Simulation summary

GGA-PBEsol predicts that Zr at the Ta position in Al₄Ni₂NbTa (Cm, monoclinic) (substitution level 1/4) has an electronic density of states near the Fermi level (within about 0.4 eV) of 0.654 states/eV per atom.
GGA-PBEsol predicts that the (11-20) surface of V4InAlC2 (P-6m2) (7.3 Å film) has a computed E_g of 0.0 eV.
HSE06+D3(BJ) gives Se at the Br position in ordered Hf₀.₅Ti₀.₅Br₃ (P-31m, trigonal) (16.7% Se doping) a total magnetic moment per cell of 1 Bohr magnetons and a largest single-site spin moment (m_max) of 0.783 Bohr magnetons.
HSE predicts that OsTlO3 (R-3) has a computed E_g of 0.3 eV.
r²SCAN predicts that Al₃Ru (P4₂/mnm, tetragonal) has a unit cell dimension a of 6.490 Å and a lattice constant c of 6.552 Å.
r²SCAN predicts that ZnMnBaF₆ (P312, trigonal) has a largest single-site spin moment (m_max) of 4.610 Bohr magnetons.
r²SCAN-L predicts that a neutral H interstitial in Zr4C3Si (P63/mmc) (64-atom cell, from the pure elements) (remark: doubtful: it includes the strain energy of another functional's geometry) has a ΔE_f of 0.2 eV.
PET-OMAD-S (machine-learned potential) predicts that the (001) surface of MnP-type NiGe (film 11.5 angstroms in thickness) has a surface energy of 1.5 J/m².